Ag3AlF8 in C222, +2% uniaxial strain along [100] | r2SCAN meta-GGA | atomic volume: 15.5 Å³ per atom